Computed values

Mobile electrons in Ba2ZnSi2O7 (space group C2/c) was studied in HSE06+SOC, where its 300 K Seebeck coefficient when doped to 1e+18 carriers per cubic centimeter equals -383 uV/K, its 300 K Seebeck coefficient when doped to 1e+19 carriers per cubic centimeter equals -194 uV/K and its 300 K Seebeck coefficient when doped to 1e+20 carriers per cubic centimeter equals -59 uV/K. Within HSE06+SOC, mobile electrons in Pb3O4 (space group P42/mbc) is found to have a 300 K Seebeck coefficient when doped to 1e+18 carriers per cubic centimeter of -364 uV/K, a 300 K Seebeck coefficient when doped to 1e+19 carriers per cubic centimeter of -178 uV/K and a 300 K Seebeck coefficient when doped to 1e+20 carriers per cubic centimeter of -53 uV/K. Within HSE06+SOC, hole carriers in Ba2MgAsP (space group Cmc21) is found to have a 300 K Seebeck coefficient when doped to 1e+18 carriers per cubic centimeter of 463 uV/K, a 300 K Seebeck coefficient when doped to 1e+19 carriers per cubic centimeter of 272 uV/K, a 300 K Seebeck coefficient when doped to 1e+20 carriers per cubic centimeter of 127 uV/K and a 300 K Seebeck coefficient when doped to 1e+21 carriers per cubic centimeter of 58 uV/K. Mobile electrons in KBS2 (space group R-3c) was studied in r2SCAN+SOC, where its 300 K Seebeck coefficient when doped to 1e+18 carriers per cubic centimeter equals -720 uV/K, its 300 K Seebeck coefficient when doped to 1e+19 carriers per cubic centimeter equals -522 uV/K, its 300 K Seebeck coefficient when doped to 1e+20 carriers per cubic centimeter equals -323 uV/K and its 300 K Seebeck coefficient when doped to 1e+21 carriers per cubic centimeter equals -122 uV/K. Within HSE06+SOC, hole carriers in InS (space group R-3m) is found to have a 300 K Seebeck coefficient when doped to 1e+18 carriers per cubic centimeter of 469 uV/K, a 300 K Seebeck coefficient when doped to 1e+19 carriers per cubic centimeter of 274 uV/K, a 300 K Seebeck coefficient when doped to 1e+20 carriers per cubic centimeter of 105 uV/K and a 300 K Seebeck coefficient when doped to 1e+21 carriers per cubic centimeter of 24 uV/K. Within r2SCAN+SOC, hole carriers in Sr3Se2S (space group Immm) is found to have a 300 K Seebeck coefficient when doped to 1e+18 carriers per cubic centimeter of 500 uV/K, a 300 K Seebeck coefficient when doped to 1e+19 carriers per cubic centimeter of 308 uV/K, a 300 K Seebeck coefficient when doped to 1e+20 carriers per cubic centimeter of 141 uV/K and a 300 K Seebeck coefficient when doped to 1e+21 carriers per cubic centimeter of 45 uV/K. Within r2SCAN+SOC, mobile electrons in Ba4Sn3O10 (space group I4/mmm) is found to have a 300 K Seebeck coefficient when doped to 1e+18 carriers per cubic centimeter of -367 uV/K, a 300 K Seebeck coefficient when doped to 1e+19 carriers per cubic centimeter of -182 uV/K and a 300 K Seebeck coefficient when doped to 1e+20 carriers per cubic centimeter of -54 uV/K. Within r2SCAN+SOC, holes in AgCuIn2Te2Se2 (space group C2) (remark: The undoped crystal's own electrons and holes change the coefficient by 10 μV/K or more up to 10¹⁸ per cm³ at 300 K, up to 10¹⁹ at 600 K and up to 10²⁰ at 900 K, and the second set's often at heavier doping and lower temperature too. Those values, of which some even have their sign reversed, hang on the gap, and on giving electrons and holes the same relaxation time. r2SCAN usually makes a gap too narrow. HSE06 gives these bands a gap of 0.65 eV) is found to have a 300 K Seebeck coefficient when doped to 1e+18 carriers per cubic centimeter of 351 uV/K, a 300 K Seebeck coefficient when doped to 1e+19 carriers per cubic centimeter of 265 uV/K, a 300 K Seebeck coefficient when doped to 1e+20 carriers per cubic centimeter of 120 uV/K and a 300 K Seebeck coefficient when doped to 1e+21 carriers per cubic centimeter of 47 uV/K. Mobile electrons in shortite Na2Ca2(CO3)3 was studied in r2SCAN+SOC, where its 300 K Seebeck coefficient when doped to 1e+18 carriers per cubic centimeter equals -456 uV/K, its 300 K Seebeck coefficient when doped to 1e+19 carriers per cubic centimeter equals -261 uV/K, its 300 K Seebeck coefficient when doped to 1e+20 carriers per cubic centimeter equals -97 uV/K and its 300 K Seebeck coefficient when doped to 1e+21 carriers per cubic centimeter equals -20 uV/K. Hole carriers in C10H12N2O4Zn (space group P2/c) was studied in r2SCAN+SOC (remark: The holes are so heavy that they may hop rather than move in bands, which the calculation assumes), where its 300 K Seebeck coefficient when doped to 1e+18 carriers per cubic centimeter equals 709 uV/K, its 300 K Seebeck coefficient when doped to 1e+19 carriers per cubic centimeter equals 511 uV/K, its 300 K Seebeck coefficient when doped to 1e+20 carriers per cubic centimeter equals 314 uV/K and its 300 K Seebeck coefficient when doped to 1e+21 carriers per cubic centimeter equals 129 uV/K. Within HSE06+SOC, hole carriers in Mg2ZnP2 (space group P3m1) is found to have a 300 K Seebeck coefficient when doped to 1e+18 carriers per cubic centimeter of 444 uV/K, a 300 K Seebeck coefficient when doped to 1e+19 carriers per cubic centimeter of 252 uV/K, a 300 K Seebeck coefficient when doped to 1e+20 carriers per cubic centimeter of 101 uV/K and a 300 K Seebeck coefficient when doped to 1e+21 carriers per cubic centimeter of 52 uV/K. Hole carriers in Ta2O5 (space group C2) was studied in HSE06+SOC, where its 300 K Seebeck coefficient when doped to 1e+18 carriers per cubic centimeter equals 567 uV/K, its 300 K Seebeck coefficient when doped to 1e+19 carriers per cubic centimeter equals 371 uV/K, its 300 K Seebeck coefficient when doped to 1e+20 carriers per cubic centimeter equals 192 uV/K and its 300 K Seebeck coefficient when doped to 1e+21 carriers per cubic centimeter equals 87 uV/K. Holes in Ba2Ge5N8 (space group Pmn21) was studied in r2SCAN+SOC, where its 300 K Seebeck coefficient when doped to 1e+18 carriers per cubic centimeter equals 697 uV/K, its 300 K Seebeck coefficient when doped to 1e+19 carriers per cubic centimeter equals 499 uV/K, its 300 K Seebeck coefficient when doped to 1e+20 carriers per cubic centimeter equals 300 uV/K and its 300 K Seebeck coefficient when doped to 1e+21 carriers per cubic centimeter equals 97 uV/K. Electrons in alpha-HgI2 (space group P42/nmc) was studied in r2SCAN+SOC, where its 300 K Seebeck coefficient when doped to 1e+18 carriers per cubic centimeter equals -295 uV/K, its 300 K Seebeck coefficient when doped to 1e+19 carriers per cubic centimeter equals -123 uV/K and its 300 K Seebeck coefficient when doped to 1e+20 carriers per cubic centimeter equals -34 uV/K. Within HSE06+SOC, hole carriers in Cu(NH3)2Br (space group C2/c) is found to have a 300 K Seebeck coefficient when doped to 1e+18 carriers per cubic centimeter of 605 uV/K, a 300 K Seebeck coefficient when doped to 1e+19 carriers per cubic centimeter of 406 uV/K, a 300 K Seebeck coefficient when doped to 1e+20 carriers per cubic centimeter of 210 uV/K and a 300 K Seebeck coefficient when doped to 1e+21 carriers per cubic centimeter of 53 uV/K. Within r2SCAN+SOC, hole carriers in Mg(H2PO4)2·2H2O (space group P21/c) (remark: The holes are so heavy that they may hop rather than move in bands, which the calculation assumes) is found to have a 300 K Seebeck coefficient when doped to 1e+18 carriers per cubic centimeter of 801 uV/K, a 300 K Seebeck coefficient when doped to 1e+19 carriers per cubic centimeter of 603 uV/K, a 300 K Seebeck coefficient when doped to 1e+20 carriers per cubic centimeter of 404 uV/K and a 300 K Seebeck coefficient when doped to 1e+21 carriers per cubic centimeter of 205 uV/K. Hole carriers in YS2 (space group C2/m) was studied in HSE06+SOC, where its 300 K Seebeck coefficient when doped to 1e+18 carriers per cubic centimeter equals 599 uV/K, its 300 K Seebeck coefficient when doped to 1e+19 carriers per cubic centimeter equals 402 uV/K, its 300 K Seebeck coefficient when doped to 1e+20 carriers per cubic centimeter equals 209 uV/K and its 300 K Seebeck coefficient when doped to 1e+21 carriers per cubic centimeter equals 78 uV/K. Mobile electrons in BiMg2O2(AsO4) (space group Cmcm) was studied in r2SCAN+SOC, where its 300 K Seebeck coefficient when doped to 1e+18 carriers per cubic centimeter equals -600 uV/K, its 300 K Seebeck coefficient when doped to 1e+19 carriers per cubic centimeter equals -402 uV/K, its 300 K Seebeck coefficient when doped to 1e+20 carriers per cubic centimeter equals -206 uV/K and its 300 K Seebeck coefficient when doped to 1e+21 carriers per cubic centimeter equals -43 uV/K. Within r2SCAN+SOC, holes in Ca6Ge2NF (space group Fm-3m) (remark: The undoped crystal's own electrons and holes change the coefficient by 10 μV/K or more up to 10¹⁸ per cm³ at 600 K and up to 10¹⁹ at 900 K, and the second set's often at heavier doping and lower temperature too. Those values hang on the gap, and on giving electrons and holes the same relaxation time. r2SCAN usually makes a gap too narrow. HSE06 gives these bands a gap of 0.66 eV) is found to have a 300 K Seebeck coefficient when doped to 1e+18 carriers per cubic centimeter of 344 uV/K, a 300 K Seebeck coefficient when doped to 1e+19 carriers per cubic centimeter of 171 uV/K, a 300 K Seebeck coefficient when doped to 1e+20 carriers per cubic centimeter of 74 uV/K and a 300 K Seebeck coefficient when doped to 1e+21 carriers per cubic centimeter of 26 uV/K. Hole carriers in CaNb2F12 (space group C2) was studied in HSE06+SOC (remark: The holes are so heavy that they may hop rather than move in bands, which the calculation assumes), where its 300 K Seebeck coefficient when doped to 1e+18 carriers per cubic centimeter equals 834 uV/K, its 300 K Seebeck coefficient when doped to 1e+19 carriers per cubic centimeter equals 636 uV/K, its 300 K Seebeck coefficient when doped to 1e+20 carriers per cubic centimeter equals 438 uV/K and its 300 K Seebeck coefficient when doped to 1e+21 carriers per cubic centimeter equals 244 uV/K. Hole carriers in SrAu2F8 (space group I422) was studied in r2SCAN+SOC (remark: The holes are so heavy that they may hop rather than move in bands, which the calculation assumes), where its 300 K Seebeck coefficient when doped to 1e+18 carriers per cubic centimeter equals 800 uV/K, its 300 K Seebeck coefficient when doped to 1e+19 carriers per cubic centimeter equals 601 uV/K, its 300 K Seebeck coefficient when doped to 1e+20 carriers per cubic centimeter equals 404 uV/K and its 300 K Seebeck coefficient when doped to 1e+21 carriers per cubic centimeter equals 215 uV/K. Electrons in rhombohedral NdOF (space group R-3m) was studied in r2SCAN+SOC, where its 300 K Seebeck coefficient when doped to 1e+18 carriers per cubic centimeter equals -650 uV/K, its 300 K Seebeck coefficient when doped to 1e+19 carriers per cubic centimeter equals -451 uV/K, its 300 K Seebeck coefficient when doped to 1e+20 carriers per cubic centimeter equals -253 uV/K and its 300 K Seebeck coefficient when doped to 1e+21 carriers per cubic centimeter equals -70 uV/K. Hole carriers in Ba2Zr3O8 (space group C2/m) was studied in HSE06+SOC, where its 300 K Seebeck coefficient when doped to 1e+18 carriers per cubic centimeter equals 749 uV/K, its 300 K Seebeck coefficient when doped to 1e+19 carriers per cubic centimeter equals 551 uV/K, its 300 K Seebeck coefficient when doped to 1e+20 carriers per cubic centimeter equals 354 uV/K and its 300 K Seebeck coefficient when doped to 1e+21 carriers per cubic centimeter equals 168 uV/K. Within HSE06+SOC, hole carriers in BaHfF6 (space group Cmme) is found to have a 300 K Seebeck coefficient when doped to 1e+18 carriers per cubic centimeter of 673 uV/K, a 300 K Seebeck coefficient when doped to 1e+19 carriers per cubic centimeter of 476 uV/K, a 300 K Seebeck coefficient when doped to 1e+20 carriers per cubic centimeter of 284 uV/K and a 300 K Seebeck coefficient when doped to 1e+21 carriers per cubic centimeter of 123 uV/K. Within HSE06+SOC, mobile electrons in Lu2Si2O7 (space group P21/c) is found to have a 300 K Seebeck coefficient when doped to 1e+18 carriers per cubic centimeter of -392 uV/K, a 300 K Seebeck coefficient when doped to 1e+19 carriers per cubic centimeter of -203 uV/K and a 300 K Seebeck coefficient when doped to 1e+20 carriers per cubic centimeter of -63 uV/K. Electrons in MgCdGe2P4 (space group I-4) was studied in r2SCAN+SOC, where its 300 K Seebeck coefficient when doped to 1e+18 carriers per cubic centimeter equals -544 uV/K, its 300 K Seebeck coefficient when doped to 1e+19 carriers per cubic centimeter equals -348 uV/K, its 300 K Seebeck coefficient when doped to 1e+20 carriers per cubic centimeter equals -167 uV/K and its 300 K Seebeck coefficient when doped to 1e+21 carriers per cubic centimeter equals -61 uV/K. Within HSE06+SOC, hole carriers in La2Cu2O2SeS (space group P4mm) is found to have a 300 K Seebeck coefficient when doped to 1e+18 carriers per cubic centimeter of 514 uV/K, a 300 K Seebeck coefficient when doped to 1e+19 carriers per cubic centimeter of 322 uV/K, a 300 K Seebeck coefficient when doped to 1e+20 carriers per cubic centimeter of 164 uV/K and a 300 K Seebeck coefficient when doped to 1e+21 carriers per cubic centimeter of 59 uV/K. Within r2SCAN+SOC, hole carriers in Cu2Al2Se3S (space group C2) is found to have a 300 K Seebeck coefficient when doped to 1e+18 carriers per cubic centimeter of 505 uV/K, a 300 K Seebeck coefficient when doped to 1e+19 carriers per cubic centimeter of 312 uV/K, a 300 K Seebeck coefficient when doped to 1e+20 carriers per cubic centimeter of 152 uV/K and a 300 K Seebeck coefficient when doped to 1e+21 carriers per cubic centimeter of 82 uV/K. Within hybrid DFT (HSE06), mobile electrons in RbErO2 (space group R-3m) is found to have a 300 K Seebeck coefficient when doped to 1e+18 carriers per cubic centimeter of -524 uV/K, a 300 K Seebeck coefficient when doped to 1e+19 carriers per cubic centimeter of -328 uV/K, a 300 K Seebeck coefficient when doped to 1e+20 carriers per cubic centimeter of -146 uV/K and a 300 K Seebeck coefficient when doped to 1e+21 carriers per cubic centimeter of -42 uV/K. Within r2SCAN+SOC, hole carriers in Sr4LaO(BO3)3 (space group Cm) is found to have a 300 K Seebeck coefficient when doped to 1e+18 carriers per cubic centimeter of 708 uV/K, a 300 K Seebeck coefficient when doped to 1e+19 carriers per cubic centimeter of 509 uV/K, a 300 K Seebeck coefficient when doped to 1e+20 carriers per cubic centimeter of 314 uV/K and a 300 K Seebeck coefficient when doped to 1e+21 carriers per cubic centimeter of 128 uV/K. Mobile electrons in AgInS2 (space group R-3m) was studied in HSE06+SOC, where its 300 K Seebeck coefficient when doped to 1e+18 carriers per cubic centimeter equals -446 uV/K, its 300 K Seebeck coefficient when doped to 1e+19 carriers per cubic centimeter equals -252 uV/K and its 300 K Seebeck coefficient when doped to 1e+20 carriers per cubic centimeter equals -89 uV/K. Within HSE06+SOC, holes in BaBiAlS4 (space group P21/m) is found to have a 300 K Seebeck coefficient when doped to 1e+18 carriers per cubic centimeter of 653 uV/K, a 300 K Seebeck coefficient when doped to 1e+19 carriers per cubic centimeter of 456 uV/K, a 300 K Seebeck coefficient when doped to 1e+20 carriers per cubic centimeter of 265 uV/K and a 300 K Seebeck coefficient when doped to 1e+21 carriers per cubic centimeter of 96 uV/K.